First-principles data

MACE-MPA-0 (machine-learned potential) gives BeZnO₂(110) (I4̄2d, #122) (9.1 Å film) a surface energy σ of 1.17 J/m^2.
DFT (LDA) predicts that wurtzite ZnS(112̄0) (3.8 Å film) (remark: doubtful: it includes the strain energy of another functional's geometry) has a surface energy σ of 0.48 J/m^2.